Simulation summary

* tetragonal BaAl₂Si₂ [No. 139]: HSE06 (remark: doubtful: it includes the strain energy of another functional's geometry) energy of formation -0.31 eV/atom